Task: estimate the WC result for AlPtPd2 in No. 123 (remark: doubtful: it includes the strain energy of another functional's geometry).
Answer: mixing enthalpy with respect to Pm-3m Pt3Al and Pm-3m Pd3Al -2.563 meV atom⁻¹

Q: What does r²SCAN+D3(BJ) give for a two-dimensional structure of scandium sesquiselenide (Sc2Se3) in No. 164 (1L)?
A: The cleavage energy is 0.29 J m⁻².

Q: What does HSE06 give for Ag3PtPd4 in No. 6 (remark: doubtful: it includes the strain energy of another functional's geometry)?
A: The formation energy from the elements is -0.08 eV atom⁻¹.

Q: What does HSE06 give for the Zn3CaGe2 (100) surface in No. 12 (d_slab = 7.2 Å) (remark: doubtful: it includes the strain energy of another functional's geometry)?
A: The surface energy per unit area is 0.81 J m⁻².

Q: What does HSE06 give for Sc6As2PSb3 in C2/m?
A: The theoretical E_g is 0.00 eV.

Q: What does HSE06 give for S incorporated on the P sublattice (S_P) in Ta3AsP2 in No. 187 (1/8 substitution)?
A: The energy of substitution is -0.02 eV.

Q: What does LDA give for SnGe2C3Si2 in P1?
A: The formation energy from the elements is 0.40 eV atom⁻¹.

Task: estimate the vdW-DF2 result for the Al5Ni3PtRu (110) surface in No. 99 (d_slab = 4.2 Å).
Answer: work function φ 4.98 eV

Task: estimate the LDA result for a neutral S vacancy defect (Vac_S) (2-fold site) in dialuminum trisulfide (Al2S3) in No. 109 (40-atom host supercell, S-rich regime) (remark: doubtful: it includes the strain energy of another functional's geometry).
Answer: energy of formation 3.29 eV

Task: estimate the LDA result for the Al2CoFe (110) surface in No. 225 (d_slab = 10.0 Å).
Answer: DOS within ~0.2 eV of E_F 1.109 states/eV per atom, electron spin polarization in an energy window around E_F -36.30 % and max. atomic spin moment m_s 1.601 μB

Task: estimate the PBEsol result for the (010) surface of VWMo2Si8 in Cmm2 (7.8 Å film).
Answer: work function φ 4.40 eV

Q: What does PBEsol give for O incorporated on the N sublattice (O_N) (site 3 of 4) in Ti3Hf3C2N4 in No. 99 (1/16 substitution)?
A: The DOS within ~0.4 eV of E_F is 0.281 states/eV per atom.

Q: What does r²SCAN give for Rh3Cr in No. 221?
A: The DOS within ~0.4 eV of E_F is 1.015 states/eV per atom, the electron spin polarization in an energy window around E_F is 23.06 % and the max. atomic spin moment m_s is 2.811 μB.

Q: What does LDA give for Cd incorporated on the Ga sublattice (Cd_Ga) (site 4 of 5) in Ga5InPAs5 in No. 6 (1/10 substitution) (remark: doubtful: it includes the strain energy of another functional's geometry)?
A: The energy of substitution is 1.11 eV.

Task: estimate the HSE06 result for Al2Ga3P2Sb3 in No. 8.
Answer: theoretical width of the largest electronic gap close to E_F 1.177 eV and theoretical ε(lowest unoccupied) − ε(highest occupied) 1.177 eV

Q: What does r²SCAN give for Zn incorporated on the Ga sublattice (Zn_Ga) in Ga2Ag3Sc2 in No. 12 (1/8 substitution)?
A: The DOS within ~0.4 eV of E_F is 0.524 states/eV per atom.

Task: estimate the LDA result for the W4Ta (100) surface in No. 87 (d_slab = 7.1 Å).
Answer: DOS within ~0.2 eV of E_F 0.829 states/eV per atom

Q: What does PBEsol give for Bi substituting for Sn in a sheet of SnGeSe4 (1 in 4)?
A: The work function φ is 5.79 eV.

When FeSO4 (orthorhombic, Cmcm) is measured, the ordered moment is 4.1 μB (for Fe, 4.2 K).
Q: What does GAM give for iron(II) sulphate (FeSO4) in No. 31 (remark: not the ground state)?
A: The max. atomic spin moment m_s is 3.655 μB.

Task: estimate the MS-B86bl result for a neutral Al vacancy defect (Vac_Al) (site 1 of 3) in Al3Ga2P4As in No. 44 (30-atom supercell, elemental reference states) (remark: doubtful: it includes the strain energy of another functional's geometry).
Answer: energy of formation 4.78 eV

Task: estimate the HSE06 result for Sn incorporated on the vanadium sublattice (Sn_V) in aluminium orthovanadate (AlVO4) in No. 12 (1/6 substitution) (remark: doubtful).
Answer: theoretical width of the largest electronic gap close to E_F 2.166 eV

Task: estimate the MVS result for HgTeSe2 in No. 12.
Answer: hole effective mass (harmonic mean over directions) 0.586 m_e

Task: estimate the r²SCAN result for a (100)-oriented film of AuIrTi (film thickness ~13 Å, plane indexed on the ordered lattice, Pt replacing the outermost Au atoms).
Answer: work function φ 4.74 eV

Q: What does PBEsol give for the Al4CuIr2 (0001) surface in No. 166 (d_slab = 13.3 Å)?
A: The work function φ is 3.98 eV.